Q: What does r2SCAN + Boltzmann transport give for ideal flat Si-terminated RhSi(001) surface in the MnP-type phase, free of adsorbates (terminated with the top layer 0.73 Å above the next ((Si)) layer, (1×1) surface cell) (remark: this method missed its lab check on pure metals)?
A: The fraction of drift momentum lost in surface scattering, 1 - p (0 if specular) is 0.294, the one surface's contribution to (ρ − ρ0)d in a thick film, averaged over all current directions is 41.33 μΩ cm nm, the thickness-normalized surface resistivity contribution, Δρ·t per surface, thick film, [010] current direction is 3.24 μΩ cm nm, the thickness-normalized surface resistivity contribution, Δρ·t per surface, thick film, [100] current direction is 79.41 μΩ cm nm, the surface diffuseness 1 − p of the unrelaxed structure (0 = fully specular) is 0.329 and the (ρ_film − ρ0)·t/2 for a thick film with two identical, totally diffuse surfaces is 140.52 μΩ cm nm.

Task: estimate the LAK + Boltzmann transport result for Si-terminated fluorite NiSi2(111) with one adsorbed Si atom per cell (termination with the outermost layer 0.78 Å above the (Ni) layer beneath it, 151 Å² surface supercell) (remark: the same calculation in r2SCAN missed its lab check on pure metals).
Answer: fraction of drift momentum lost in surface scattering, 1 - p (0 if specular) 0.674, Δρ·d per surface, thick-film limit 21.11 μΩ cm nm, per-defect diffuse scattering cross section 24.6 Å² and Δ(ρd) at 1 defect/nm², relative to the clean surface 7.72 μΩ cm nm

Task: estimate the PBEsol + Boltzmann transport result for Al-terminated CsCl-type NiAl(111) with 15.6 O atoms per nm², deposited at random and annealed (averaged over 2 configurations, surface cell area 128 Å²) (remark: the same calculation in r2SCAN missed its lab check on pure metals).
Answer: fraction of drift momentum lost in surface scattering, 1 - p (0 if specular) 0.819 and Δρ·d per surface, thick-film limit 12.82 μΩ cm nm

Task: estimate the LAK + Boltzmann transport result for MnP-type PtSi(010) roughened by a half-monolayer strip of its own atoms between two straight steps (step separation ~11.9 Å, 134 Å² surface supercell) (remark: the same calculation in r2SCAN missed its lab check on pure metals).
Answer: fraction of drift momentum lost in surface scattering, 1 - p (0 if specular) 0.684, one surface's contribution to (ρ − ρ0)d in a thick film, averaged over all current directions 19.59 μΩ cm nm, thick-film resistivity increase times thickness per surface for current along [100], parallel to the steps 15.91 μΩ cm nm and per-surface coefficient of the 1/thickness term in thick-film resistivity along [001], across the steps 23.27 μΩ cm nm

Q: What does PBEsol + Boltzmann transport give for MnP-type NiSi(001) (Si-term.) + 1 O(ads) per cell (termination with the outermost layer 0.59 Å above the (Ni) layer beneath it, 103 Å² surface supercell) (remark: the same calculation in r2SCAN missed its lab check on pure metals; the bare face reconstructs in this cell; includes a change of the whole surface's reconstruction)?
A: The fraction of drift momentum lost in surface scattering, 1 - p (0 if specular) is 0.716, the one surface's contribution to (ρ − ρ0)d in a thick film, averaged over all current directions is 12.42 μΩ cm nm, the thickness-normalized surface resistivity contribution, Δρ·t per surface, thick film, [010] current direction is 17.27 μΩ cm nm, the thickness-normalized surface resistivity contribution, Δρ·t per surface, thick film, [100] current direction is 7.54 μΩ cm nm, the per-defect diffuse scattering cross section is 30.3 Å² and the Δ(ρd) at 1 defect/nm², relative to the clean surface is 5.26 μΩ cm nm.

Q: What does LAK + Boltzmann transport give for hcp Ru(0001) with a flat, clean surface (101 Å² surface supercell) (remark: the same calculation in r2SCAN missed its lab check)?
A: The fraction of drift momentum lost in surface scattering, 1 - p (0 if specular) is 0.035, the Δρ·d per surface, thick-film limit is 0.25 μΩ cm nm, the surface diffuseness 1 − p of the unrelaxed structure (0 = fully specular) is 0.035 and the (ρ_film − ρ0)·t/2 for a thick film with two identical, totally diffuse surfaces is 7.17 μΩ cm nm.

Q: What does LAK + Boltzmann transport give for fcc Cu(110) with an O coverage of 3.7 atoms/nm², randomly deposited and annealed (averaged over 2 configurations, surface cell area 108 Å²) (remark: the same calculation in r2SCAN missed its lab check)?
A: The fraction of drift momentum lost in surface scattering, 1 - p (0 if specular) is 0.628, the one surface's contribution to (ρ − ρ0)d in a thick film, averaged over all current directions is 8.28 μΩ cm nm, the thickness-normalized surface resistivity contribution, Δρ·t per surface, thick film, [1-10] current direction is 7.99 μΩ cm nm and the thickness-normalized surface resistivity contribution, Δρ·t per surface, thick film, [001] current direction is 8.56 μΩ cm nm.

Q: What does PBEsol + Boltzmann transport give for fcc Ir(100) with a single Si adatom per supercell (118 Å² surface supercell) (remark: the same calculation in r2SCAN missed its lab check)?
A: The fraction of drift momentum lost in surface scattering, 1 - p (0 if specular) is 0.418, the Δρ·d per surface, thick-film limit is 3.06 μΩ cm nm, the per-defect diffuse scattering cross section is 18.3 Å² and the Δ(ρd) at 1 defect/nm², relative to the clean surface is 1.34 μΩ cm nm.

Task: estimate the r2SCAN + Boltzmann transport result for Co/Si-terminated B20 CoSi(100) with a flat, clean surface (cut with its top layer 0.87 Å above the next (Co/Si) layer, primitive surface cell) (remark: this method missed its lab check on pure metals; leaves out conduction by topological surface states).
Answer: fraction of drift momentum lost in surface scattering, 1 - p (0 if specular) 0.147, one surface's contribution to (ρ − ρ0)d in a thick film, averaged over all current directions 30.02 μΩ cm nm, thick-film resistivity increase times thickness per surface for current along the lower-resistivity of two perpendicular in-plane axes 28.67 μΩ cm nm, resistivity increase times film thickness per surface in the thick-film limit, for current along the more resistive of two perpendicular surface axes 31.36 μΩ cm nm, surface diffuseness 1 − p of the unrelaxed structure (0 = fully specular) 0.142 and (ρ_film − ρ0)·t/2 for a thick film with two identical, totally diffuse surfaces 204.40 μΩ cm nm

Task: estimate the LAK + Boltzmann transport result for fcc Rh(111) with a single S adatom per supercell (100 Å² surface supercell) (remark: the same calculation in r2SCAN missed its lab check).
Answer: fraction of drift momentum lost in surface scattering, 1 - p (0 if specular) 0.810, Δρ·d per surface, thick-film limit 4.19 μΩ cm nm, per-defect diffuse scattering cross section 15.6 Å² and Δ(ρd) at 1 defect/nm², relative to the clean surface 0.81 μΩ cm nm

Q: What does LAK + Boltzmann transport give for CsCl-type IrAl(110) roughened by a compact island of about half a monolayer of its own atoms (101 Å² surface cell) (remark: the same calculation in r2SCAN missed its lab check on pure metals; a wider cell would probably scatter more)?
A: The fraction of drift momentum lost in surface scattering, 1 - p (0 if specular) is 0.453, the one surface's contribution to (ρ − ρ0)d in a thick film, averaged over all current directions is 22.13 μΩ cm nm, the thickness-normalized surface resistivity contribution, Δρ·t per surface, thick film, [001] current direction is 16.18 μΩ cm nm and the thickness-normalized surface resistivity contribution, Δρ·t per surface, thick film, [1-10] current direction is 28.28 μΩ cm nm.

Task: estimate the r2SCAN + Boltzmann transport result for ideal flat Lu-terminated LuSi(010) surface in the CrB-type phase, free of adsorbates (terminated with the top layer 0.63 Å above the next ((Si)) layer, (1×1) surface cell) (remark: this method missed its lab check on pure metals).
Answer: fraction of drift momentum lost in surface scattering, 1 - p (0 if specular) 0.058, one surface's contribution to (ρ − ρ0)d in a thick film, averaged over all current directions 2.41 μΩ cm nm, thickness-normalized surface resistivity contribution, Δρ·t per surface, thick film, [001] current direction 1.34 μΩ cm nm, thickness-normalized surface resistivity contribution, Δρ·t per surface, thick film, [100] current direction 3.49 μΩ cm nm, surface diffuseness 1 − p of the unrelaxed structure (0 = fully specular) 0.053 and (ρ_film − ρ0)·t/2 for a thick film with two identical, totally diffuse surfaces 41.29 μΩ cm nm

Q: What does PBEsol + Boltzmann transport give for Al-terminated L10 TiAl(001) with a flat, clean surface ((1×1) surface cell) (remark: the same calculation in r2SCAN missed its lab check on pure metals)?
A: The fraction of drift momentum lost in surface scattering, 1 - p (0 if specular) is 0.024, the Δρ·d per surface, thick-film limit is 0.28 μΩ cm nm, the surface diffuseness 1 − p of the unrelaxed structure (0 = fully specular) is 0.020 and the (ρ_film − ρ0)·t/2 for a thick film with two identical, totally diffuse surfaces is 11.65 μΩ cm nm.

Q: What does LAK + Boltzmann transport give for the rough fcc Al(111) surface with 0.5 monolayer of self-adatoms randomly distributed over lattice sites (averaged over 2 configurations, surface cell area 111 Å²) (remark: the same calculation in r2SCAN missed its lab check)?
A: The fraction of drift momentum lost in surface scattering, 1 - p (0 if specular) is 0.937 and the Δρ·d per surface, thick-film limit is 9.06 μΩ cm nm.

Task: estimate the r2SCAN + Boltzmann transport result for the silicon-terminated (100) face of fluorite-structured CoSi2 with 15.9 oxygen atoms per square nanometer added at random and subsequently annealed (averaged over 2 configurations, surface cell area 113 Å²) (remark: this method missed its lab check on pure metals; the bare face reconstructs in this cell).
Answer: fraction of drift momentum lost in surface scattering, 1 - p (0 if specular) 0.788 and Δρ·d per surface, thick-film limit 12.90 μΩ cm nm

Task: estimate the r2SCAN + Boltzmann transport result for Si-terminated ThSi2-type LaSi2(001) with a flat, clean surface (cut with its top layer 1.09 Å above the next (Si) layer, primitive surface cell) (remark: this method missed its lab check on pure metals).
Answer: fraction of drift momentum lost in surface scattering, 1 - p (0 if specular) 0.237, one surface's contribution to (ρ − ρ0)d in a thick film, averaged over all current directions 5.89 μΩ cm nm, thick-film resistivity increase times thickness per surface for current along the lower-resistivity of two perpendicular in-plane axes 5.89 μΩ cm nm, resistivity increase times film thickness per surface in the thick-film limit, for current along the more resistive of two perpendicular surface axes 5.90 μΩ cm nm, surface diffuseness 1 − p of the unrelaxed structure (0 = fully specular) 0.249 and (ρ_film − ρ0)·t/2 for a thick film with two identical, totally diffuse surfaces 24.90 μΩ cm nm